Calculated properties

formula & symmetry & method & result \\
\hline
BaI$_2$F$_8$ & I$\bar{4}$ & r²SCAN & average Bader charge of Ba 1.79 e; average Bader charge of I 1.93 e; average Bader charge of F -0.71 e \\
BiSn$_2$S$_4$ & R$\bar{3}$m & r2SCAN+rVV10 & average Bader charge of Bi 1.25 e; average Bader charge of Sn 1.16 e; average Bader charge of S -0.89 e \\
BaPtGe$_2$Si & I4mm & r²SCAN & average Bader charge of Ba 1.26 e; average Bader charge of Pt -1.19 e; average Bader charge of Ge -0.01 e; average Bader charge of Si -0.05 e \\
CaMg$_4$Pd & Pmma & r²SCAN & average Bader charge of Ca 1.29 e; average Bader charge of Mg 0.73 e; average Bader charge of Pd -4.20 e \\
C13H17BrClNO2 & P21 & r2SCAN+rVV10 & average Bader charge of C 0.24 e; average Bader charge of H 0.05 e; average Bader charge of O -1.07 e; average Bader charge of N -1.30 e; average Bader charge of Br -0.18 e; average Bader charge of Cl -0.32 e \\
RbKYb$_2$P$_2$ & P4mm & r2SCAN+rVV10 & average Bader charge of Rb 0.69 e; average Bader charge of K 0.74 e; average Bader charge of Yb 1.31 e; average Bader charge of P -2.02 e \\
Cu5Zn5Ga2 & R-3m & r²SCAN & average Bader charge of Cu -0.20 e; average Bader charge of Zn 0.21 e; average Bader charge of Ga -0.02 e \\
La$_5$Al$_2$ & Ibam & r²SCAN & average Bader charge of La 0.66 e; average Bader charge of Al -1.66 e \\
YRhSbO & P4/nmm & r²SCAN & average Bader charge of Y 2.11 e; average Bader charge of Rh -0.51 e; average Bader charge of Sb -0.15 e; average Bader charge of O -1.45 e \\
Ca$_4$PtAu & P4/mmm & r²SCAN & average Bader charge of Ca 1.27 e; average Bader charge of Pt -2.66 e; average Bader charge of Au -2.44 e \\
CaCo(SeO$_4$)$_2$ & R$\bar{3}$ & r2SCAN+U & average Bader charge of Ca 1.72 e; average Bader charge of Co 1.51 e; average Bader charge of Se 2.93 e; average Bader charge of O -1.14 e \\
CuIn$_4$AlSe$_8$ & P$\bar{4}$2m & r2SCAN+rVV10 & average Bader charge of Cu 0.40 e; average Bader charge of In 1.11 e; average Bader charge of Al 2.21 e; average Bader charge of Se -0.88 e \\